Calculated properties

Calculations on TaSn3S6Se2 (Pm) with DFT-HSE06 yield a DOS within ~0.4 eV of E_F of 0.129 states/eV per atom. With DFT-PBEsol, we obtain for VIrCuGa (F-43m) a DOS within ~0.2 eV of E_F of 0.421 states/eV per atom and a mean Fermi velocity ⟨v_F⟩ of 1.659 10⁵ m/s. With vdW-DF3-opt1, we obtain for the (110) surface of CaLaZnIn (F-43m) (8.0 Å film) a computed bandgap of 0.0 eV. Calculations on Zn2ZrSn3O10 (Cm) with G0W0+BSE yield a BSE refractive index at 589 nm of 1.976.